Calculated properties

- NbCoSn (F-43m), temperature: 300, bands: hse06, carriers: holes, doping: 19: AMSET without the carriers' screening of phonons (r2SCAN's bands fitted to HSE06's, with spin-orbit coupling) mobility of holes at 300 K by AMSET 96 cm²/(V s), mobility of holes at 300 K by AMSET along the second-best axis 96 cm²/(V s), share of polar phonons in the pure crystal's scattering of holes at 300 K 77 %, rate at which polar phonons scatter holes in the pure crystal at 300 K 16.3 per ps, mobility with 10¹⁹ holes per cm³ at 300 K by AMSET 70 cm²/(V s), conductivity with 10¹⁹ holes per cm³ at 300 K by AMSET 112 S/cm
- Cu₄KO₄Tl₃ (C2, no. 5), temperature: 300, bands: hse06, carriers: holes, doping: 19: AMSET without the carriers' screening of phonons (r2SCAN's bands fitted to HSE06's, with spin-orbit coupling) mobility of holes at 300 K by AMSET 3 cm²/(V s), mobility of holes at 300 K by AMSET along the second-best axis 1 cm²/(V s), share of polar phonons in the pure crystal's scattering of holes at 300 K 96 %, rate at which polar phonons scatter holes in the pure crystal at 300 K 297.5 per ps, mobility with 10¹⁹ holes per cm³ at 300 K by AMSET 2 cm²/(V s), conductivity with 10¹⁹ holes per cm³ at 300 K by AMSET 3 S/cm
- BiKO₆SrTe (P-1, no. 2), temperature: 300, bands: hse06, carriers: holes, doping: 19: AMSET (r2SCAN's bands fitted to HSE06's, with spin-orbit coupling) mobility of holes at 300 K by AMSET 26 cm²/(V s), mobility of holes at 300 K by AMSET along the second-best axis 14 cm²/(V s), share of polar phonons in the pure crystal's scattering of holes at 300 K 96 %, rate at which polar phonons scatter holes in the pure crystal at 300 K 98.2 per ps, mobility with 10¹⁹ holes per cm³ at 300 K by AMSET 36 cm²/(V s), conductivity with 10¹⁹ holes per cm³ at 300 K by AMSET 58 S/cm
- CoGeTa (F-43m, no. 216), temperature: 300, bands: hse06, carriers: holes, doping: 19: AMSET without the carriers' screening of phonons (r2SCAN's bands fitted to HSE06's, with spin-orbit coupling) mobility of holes at 300 K by AMSET 104 cm²/(V s), mobility of holes at 300 K by AMSET along the second-best axis 104 cm²/(V s), share of polar phonons in the pure crystal's scattering of holes at 300 K 93 %, rate at which polar phonons scatter holes in the pure crystal at 300 K 15.9 per ps, mobility with 10¹⁹ holes per cm³ at 300 K by AMSET 64 cm²/(V s), conductivity with 10¹⁹ holes per cm³ at 300 K by AMSET 102 S/cm
- Ba₃Bi₄ (P2₁3, no. 198), temperature: 300, bands: hse06, carriers: holes, doping: 19: AMSET without the carriers' screening of phonons (r2SCAN's bands fitted to HSE06's, with spin-orbit coupling) mobility of holes at 300 K by AMSET 50 cm²/(V s), mobility of holes at 300 K by AMSET along the second-best axis 50 cm²/(V s), share of polar phonons in the pure crystal's scattering of holes at 300 K 99 %, rate at which polar phonons scatter holes in the pure crystal at 300 K 58.6 per ps, mobility with 10¹⁹ holes per cm³ at 300 K by AMSET 46 cm²/(V s), conductivity with 10¹⁹ holes per cm³ at 300 K by AMSET 73 S/cm
- ordered Ga₀.₂₅Al₀.₇₅Sb (P-43m, no. 215): AMSET without the carriers' screening of phonons (r2SCAN's bands fitted to HSE06's, with spin-orbit coupling) mobility of holes at 300 K by AMSET 473 cm²/(V s), peak power factor with holes at 300 K by AMSET 17.2 μW/(cm K²), Seebeck coefficient with 10¹⁹ holes per cm³ at 300 K by AMSET 238 μV/K, peak figure of merit with holes at 300 K for an assumed lattice 0.41, mobility of holes at 300 K by AMSET along the second-best axis 473 cm²/(V s), rate at which polar phonons scatter holes in the pure crystal at 300 K 8.0 per ps
- CaPbSe₂ (P4/mmm, no. 123): AMSET without the carriers' screening of phonons (r2SCAN's bands fitted to HSE06's, with spin-orbit coupling) mobility of holes at 300 K by AMSET 504 cm²/(V s), peak power factor with holes at 300 K by AMSET 2.8 μW/(cm K²), Seebeck coefficient with 10¹⁹ holes per cm³ at 300 K by AMSET 80 μV/K, peak figure of merit with holes at 300 K for an assumed lattice 0.08, mobility of holes at 300 K by AMSET along the second-best axis 537 cm²/(V s), rate at which polar phonons scatter holes in the pure crystal at 300 K 42.4 per ps
- Ag₂CdSe₄Sn (Pc, no. 7): AMSET without the carriers' screening of phonons (r2SCAN's bands fitted to HSE06's, with spin-orbit coupling) mobility of holes at 300 K by AMSET 28 cm²/(V s), peak power factor with holes at 300 K by AMSET 6.2 μW/(cm K²), Seebeck coefficient with 10¹⁹ holes per cm³ at 300 K by AMSET 308 μV/K, peak figure of merit with holes at 300 K for an assumed lattice 0.16, mobility of holes at 300 K by AMSET along the second-best axis 26 cm²/(V s), rate at which polar phonons scatter holes in the pure crystal at 300 K 64.2 per ps